Q: What does PBEsol give for a Pt substitutional on Ni (next to 7 Ni and 5 Ti) in Ti$_{2}$Ni$_{3}$ (Cmcm, no. 63) (with 8.33% platinum)?
A: The density of states N(E) averaged over approximately E$_{F}$ ± 0.4 eV is 0.807 states/eV per atom.

Q: What does PBEsol+D3 give for a (010) slab of K$_{2}$PbSeTe (P2$_{1}$/m, no. 11) (d$_{slab}$ = 13.5 Å)?
A: The electron affinity χ is 2.65 eV.

Task: estimate the HSE06 result for a 2D sheet of B$_{2}$S$_{2}$O$_{9}$.
Answer: calculated largest gap near E$_{F}$ 9.059 eV and calculated energy separation between the highest filled and lowest empty states 9.059 eV

Q: What does r2SCAN give for neutral antisite Sb on the Hf sublattice in Ca$_{2}$HfZrSb$_{4}$ (P2/m, no. 10) (relative to the pure elements, supercell of 32 atoms)?
A: The defect formation enthalpy ΔH$_{f}$ is 2.39 eV.

Task: estimate the r2SCAN result for a (100) slab of PtNi$_{3}$ (I4/mmm, no. 139) (d$_{slab}$ = 3.6 Å).
Answer: density of states N(E) averaged over approximately E$_{F}$ ± 0.2 eV 1.197 states/eV per atom, DOS spin polarization near E$_{F}$ -70.76 % and largest local spin magnetic moment μ$_{spin}$ 0.986 Bohr magnetons

Q: What does PBEsol give for a neutral Al vacancy (next to 6 Al, 4 Co, 2 Ni and 2 Ru) in Ru$_{2}$Co$_{3}$NiAl$_{6}$ (Pmmm, no. 47) (24-atom host supercell)?
A: The density of states N(E) averaged over approximately E$_{F}$ ± 0.4 eV is 0.643 states/eV per atom.

Task: estimate the optB86b-vdW result for Ir$_{3}$Co (Pmmm, no. 47).
Answer: density of states N(E) averaged over approximately E$_{F}$ ± 0.4 eV 1.143 states/eV per atom, DOS spin polarization near E$_{F}$ -5.85 % and largest local spin magnetic moment μ$_{spin}$ 1.113 Bohr magnetons

Task: estimate the HSE06 result for a (100) slab of Zr$_{4}$CoPt (I422, no. 97) (d$_{slab}$ = 6.5 Å).
Answer: E$_{vac}$ − E$_{F}$ 2.92 eV

Q: What does r2SCAN give for Nb5Ru (P4/mmm)?
A: The atomic volume is 17.2 Å³ per atom.

Task: estimate the PBEsol result for Au$_{9}$In$_{3}$BiSb$_{2}$ (R3, no. 146).
Answer: atomic volume 21.9 Å³ per atom

Task: estimate the HSE06+D3(BJ) result for a 2D sheet of Ca$_{2}$HgBr$_{6}$ (C2/m, no. 12) (3-layer stack).
Answer: ionization potential (IP) 7.87 eV

Q: What does r²SCAN+rVV10 give for a (11$\bar{2}$0) slab of MgCuP (P6$_{3}$mc, no. 186) (d$_{slab}$ = 9.9 Å) (remark: doubtful: the cells may differ in a second way, such as a distortion that only some of them made, so their differences needn't come from the stated change)?
A: The ionization potential (IP) is 4.05 eV.